Calculated properties

When Na3Fe2IrAs3 in Pmmn (double counting: fixed, bands: r2scan, kelvin: 600) is calculated with r2SCAN+DMFT at 600 K with a fixed double counting, paramagnetic, the gap in the paramagnetic DMFT spectral function is 0.0 eV, the maximum persistent local moment μ_loc (one Cartesian component, paramagnetic DMFT) is 1.07 Bohr magnetons and the largest equal-time local moment ⟨m_z²⟩^(1/2) from dynamical mean-field theory (DMFT) is 2.10 Bohr magnetons. When CaY3Co4C4 in P-42m, tetragonal (double counting: fixed, bands: r2scan, kelvin: 600) is calculated with r2SCAN+DMFT at 600 K with a fixed double counting, paramagnetic, the gap in the paramagnetic DMFT spectral function is 0.0 eV, the maximum persistent local moment μ_loc (one Cartesian component, paramagnetic DMFT) is 0.58 Bohr magnetons and the largest equal-time local moment ⟨m_z²⟩^(1/2) from dynamical mean-field theory (DMFT) is 1.48 Bohr magnetons. We ran PBEsol+DMFT at 600 K with a fixed double counting, paramagnetic on FeNiIr2 in I-4m2, tetragonal (double counting: fixed, bands: pbesol, kelvin: 600) and found that its gap in the paramagnetic DMFT spectral function is 0.0 eV, its DMFT mass enhancement 1/Z is 2.68, its DMFT electronic specific heat coefficient per formula unit is 42.0 mJ/(mol K²), its maximum persistent local moment μ_loc (one Cartesian component, paramagnetic DMFT) is 1.79 Bohr magnetons and its largest equal-time local moment ⟨m_z²⟩^(1/2) from dynamical mean-field theory (DMFT) is 2.38 Bohr magnetons. We ran r2SCAN+DMFT at 600 K with a fixed double counting, paramagnetic on ZrNb3Fe8 in P-4m2 (double counting: fixed, bands: r2scan, kelvin: 600) and found that its gap in the paramagnetic DMFT spectral function is 0.0 eV. We ran PBEsol+DMFT at 600 K with a fixed double counting, paramagnetic on Mn2BN in P63/mmc, hexagonal (double counting: fixed, bands: pbesol, kelvin: 600) and found that its gap in the paramagnetic DMFT spectral function is 0.0 eV, its long-lived local magnetic moment (DMFT) is 2.22 Bohr magnetons and its largest equal-time local moment ⟨m_z²⟩^(1/2) from dynamical mean-field theory (DMFT) is 2.79 Bohr magnetons. When Mn2Nb9S6 in P-62m, hexagonal (double counting: fixed, bands: pbesol, kelvin: 600) is calculated with PBEsol+DMFT at 600 K with a fixed double counting, paramagnetic, the gap in the paramagnetic DMFT spectral function is 0.0 eV, the DMFT mass enhancement 1/Z is 1.21, the DMFT electronic specific heat coefficient per formula unit is 38.0 mJ/(mol K²), the long-lived local magnetic moment (DMFT) is 0.32 Bohr magnetons and the instantaneous local moment from dynamical mean-field theory is 1.97 Bohr magnetons. We ran PBEsol+DMFT at 600 K with a fixed double counting, paramagnetic on Nb2V4InSn in P4/mmm (double counting: fixed, bands: pbesol, kelvin: 600) and found that its gap in the paramagnetic DMFT spectral function is 0.0 eV, its DMFT mass enhancement 1/Z is 1.58, its DMFT electronic specific heat coefficient per formula unit is 43.2 mJ/(mol K²), its maximum persistent local moment μ_loc (one Cartesian component, paramagnetic DMFT) is 0.65 Bohr magnetons and its largest equal-time local moment ⟨m_z²⟩^(1/2) from dynamical mean-field theory (DMFT) is 2.04 Bohr magnetons. We ran PBEsol+DMFT at 600 K with a fixed double counting, paramagnetic on Hf2MoMn3 in P63/mmc, hexagonal (double counting: fixed, kelvin: 600) and found that its gap in the paramagnetic DMFT spectral function is 0.0 eV, its DMFT mass enhancement 1/Z is 2.20, its DMFT electronic specific heat coefficient per formula unit is 50.9 mJ/(mol K²), its long-lived local magnetic moment (DMFT) is 1.20 Bohr magnetons and its instantaneous local moment from dynamical mean-field theory is 2.41 Bohr magnetons. We ran PBEsol+DMFT at 600 K, paramagnetic on Ca6Ti5VN12 in Pmm2, orthorhombic (double counting: following, bands: pbesol, kelvin: 600) and found that its gap in the paramagnetic DMFT spectral function is 0.0 eV, its DMFT mass enhancement 1/Z is 1.56, its DMFT electronic specific heat coefficient per formula unit is 9.1 mJ/(mol K²), its maximum persistent local moment μ_loc (one Cartesian component, paramagnetic DMFT) is 0.46 Bohr magnetons and its largest equal-time local moment ⟨m_z²⟩^(1/2) from dynamical mean-field theory (DMFT) is 1.65 Bohr magnetons. When Mn2GaC MAX phase (double counting: fixed, bands: pbesol, kelvin: 600) is calculated with PBEsol+DMFT at 600 K with a fixed double counting, paramagnetic, the gap in the paramagnetic DMFT spectral function is 0.0 eV, the DMFT mass enhancement 1/Z is 4.17, the DMFT electronic specific heat coefficient per formula unit is 102.3 mJ/(mol K²), the long-lived local magnetic moment (DMFT) is 1.64 Bohr magnetons and the instantaneous local moment from dynamical mean-field theory is 2.46 Bohr magnetons. When Nb2VO3 in P4mm (double counting: following, bands: r2scan, kelvin: 600) is calculated with r2SCAN+DMFT at 600 K, paramagnetic, the gap in the paramagnetic DMFT spectral function is 0.0 eV, the long-lived local magnetic moment (DMFT) is 1.69 Bohr magnetons and the instantaneous local moment from dynamical mean-field theory is 2.27 Bohr magnetons. We ran r2SCAN+DMFT at 600 K with a fixed double counting, paramagnetic on Co2PdAuGe2 in Amm2, orthorhombic (double counting: fixed, bands: r2scan, kelvin: 600) and found that its gap in the paramagnetic DMFT spectral function is 0.0 eV, its maximum persistent local moment μ_loc (one Cartesian component, paramagnetic DMFT) is 0.65 Bohr magnetons and its largest equal-time local moment ⟨m_z²⟩^(1/2) from dynamical mean-field theory (DMFT) is 1.48 Bohr magnetons.